DFT results

Calculations on the reaction Zr* + 4 F* + Hhfac(g) → Zr vacancy + ZrF3(hfac)(g) + HF(g) at a top Zr atom (originally bonded to 6 F) on amorphous ZrF4 (a-ZrF4) (1.39 nm² supercell) with HSE06-D3(BJ)//r²SCAN+rVV10 (remark: r2SCAN+rVV10 missed its lab check on which materials etch; one site of one small amorphous model) yield an energy change of the overall reaction per etched atom of 2.66 eV.
With r²SCAN+rVV10, we obtain for the reaction Hf* + 4 F* + 4 HCl(g) → Hf vacancy + HfCl4(g) + 4 HF(g) at a top Hf atom (originally bonded to 6 F) on HfF4(100) (1.52 nm² supercell) (remark: this method missed its lab check on which materials etch) an energy change of the overall reaction per etched atom of 4.41 eV.
With RPBE//r²SCAN+rVV10, we obtain for the reaction Al* + 3 F* + 3 HNMe2(g) → Al vacancy + Al(NMe2)3(g) + 3 HF(g) at a top Al atom (originally bonded to 4 F and 2 O) on amorphous AlOF (a-AlOF) (reconstructed surface, 1.39 nm² cell) (remark: r2SCAN+rVV10 missed its lab check on which materials etch; one site of one small amorphous model) an energy change of the overall reaction per etched atom of 6.43 eV.
Calculations on the reaction Cu* + 2 Cl* + 2 N2H4(g) → Cu vacancy + CuCl2(N2H4)2(g) at a top Cu atom (originally bonded to 4 Cl) on CuCl2(001) (1.67 nm² supercell) with r²SCAN+rVV10 (remark: not checked against measurements; a lower magnetic state may exist) yield an energy change of the overall reaction per etched atom of 0.86 eV.
With rev-vdW-DF2//r²SCAN+rVV10, we obtain for the etch reaction Cu(s) + 2 Htfac(g) → Cu(tfac)2(g) + H2(g) (tfac = trifluoroacetylacetonate) of bulk copper (space group Fm-3m) (remark: only r2SCAN+rVV10 has a lab check's verdict) an energy change of the overall reaction per etched atom of 1.20 eV.
Calculations on the reaction Al* + 3 F* + 3 Zn(C2H5)2(g) → Al vacancy + Al(C2H5)3(g) + 3 ZnF(C2H5)(g) at a top Al atom (originally bonded to 3 F and 3 O) on fluorinated α-phase Al2O3(0001) with 10.2 F per square nanometre (reconstructed surface, 1.37 nm² cell) with ωB97M-V//r²SCAN+rVV10 (remark: r2SCAN+rVV10 missed its lab check on which materials etch; the starting site has a lower form; the surface has many rebuilt forms, and lower ones may exist) yield an energy change of the overall reaction per etched atom of 6.87 eV.
Calculations on the reaction Hf* + 4 F* + HI(g) → Hf vacancy + HfF3I(g) + HF(g) at a top Hf atom (originally bonded to 6 F) on HfF4(100) (1.52 nm² supercell) with rev-vdW-DF2//r²SCAN+rVV10 (remark: r2SCAN+rVV10 missed its lab check on which materials etch) yield an energy change of the overall reaction per etched atom of 3.05 eV.
With rev-vdW-DF2//r²SCAN+rVV10, we obtain for the reaction La* + 3 F* + SiH4(g) → La vacancy + LaHF2(g) + SiH3F(g) at a top La atom (originally bonded to 9 F) on LaF3(0001) (1.33 nm² supercell) (remark: r2SCAN+rVV10 missed its lab check on which materials etch) an energy change of the overall reaction per etched atom of 6.71 eV.
Calculations on the etch reaction 1/2 In2O3(s) + 3 HCl(g) + 2 NMe3(g) → InCl3(NMe3)2(g) + 1.5 H2O(g) of bulk crystalline In2O3 (space group Ia-3) with RPBE//r²SCAN+rVV10 (remark: only r2SCAN+rVV10 has a lab check's verdict) yield an energy change of the overall reaction per etched atom of -2.54 eV.
Calculations on the reaction Zr* + 4 F* + 3 H2(g) → Zr vacancy + ZrH3F(g) + 3 HF(g) at a top Zr atom (originally bonded to already come out onto the surface, 6.4 Å from its site, and has 6 F) on ZrO2(-111) (monoclinic, fluorinated surface, 18.0 F/nm²) (reconstructed surface, 1.33 nm² cell) with RPBE//r²SCAN+rVV10 (remark: r2SCAN+rVV10 missed its lab check on which materials etch; the surface has many rebuilt forms, and lower ones may exist; the surface is metastable, as it has a lower form) yield an energy change of the overall reaction per etched atom of 7.58 eV.
Calculations on the reaction Hf* + 4 F* + SiH4(g) → Hf vacancy + HfHF3(g) + SiH3F(g) at a top Hf atom (originally bonded to already come out onto the surface, 6.3 Å from its site, and has 6 F) on HfO2(-111) (monoclinic, fluorinated surface, 18.3 F/nm²) (reconstructed surface, 1.31 nm² cell) with RPBE//r²SCAN+rVV10 (remark: r2SCAN+rVV10 missed its lab check on which materials etch; the surface has many rebuilt forms, and lower ones may exist; the surface is metastable, as it has a lower form) yield an energy change of the overall reaction per etched atom of 2.05 eV.
With rev-vdW-DF2//r²SCAN+rVV10, we obtain for the reaction Al* + 3 F* + 3 C2H6(g) → Al(C2H5)3(g) + 3 HF(g) at the added Al atom (originally bonded to 5 F) on α-AlF3(01-12) with a single AlF3 ad-unit (1.92 nm² supercell) (remark: r2SCAN+rVV10 missed its lab check on which materials etch) an energy change of the overall reaction per etched atom of 8.84 eV.